Calculated properties

PBE0-D3(BJ)//ωB97X-D3(BJ) predicts that gaseous CoCl (name: cobalt monochloride) (remark: not checked against measurements) has an adiabatic ionization energy of 8.59 eV, a vertical electron affinity EA_v of 1.40 eV, an adiabatic electron affinity of 1.46 eV and a vertical detachment energy of the anion of 1.70 eV.